| formula | symmetry | functional | elastic tensor component C$_{44}$ [GPa] | Hill-averaged Poisson ratio | longitudinal sound speed in the polycrystalline material [km s⁻¹] | polycrystalline transverse sound velocity [km s⁻¹] | Debye temperature from elastic wave velocities [K] |
|---|---|---|---|---|---|---|---|
| Ni$_6$PdCo | P$\bar{6}$m2, #187 | EAM (force field) | 49.34 | 0.325 | 5.164 | 2.629 | 387.9 |
| V$_3$Hf$_2$N$_5$ | P$\bar{6}$m2, #187 | SevenNet-l3i5 (machine-learned potential) | 69.97 | 0.356 | 6.551 | 3.097 | 479.9 |
| Mg$_3$CdO$_4$ | R$\bar{3}$m, #166 | SevenNet-l3i5 (machine-learned potential) | 66.64 | 0.274 | 7.160 | 3.993 | 602.4 |
| PtNb$_7$ | I4/mmm, #139 | MACE-MPA-0 (machine-learned potential) | 38.99 | 0.392 | 5.355 | 2.256 | 291.1 |